DFT results

[DFT-LDA] Cu2Ga2S5 (P-3m1), on the lattice of Mn2Ga2S5 (remark: doubtful): mean density of states in a window of roughly ±0.2 eV centred on EF = 0.490 states/eV per atom
[HSE12s] Ba2Ag2Al (Immm, orthorhombic), at the lattice parameters of Sr2Ag2Al: mean density of states in a window of roughly ±0.2 eV centred on EF = 0.594 states/eV per atom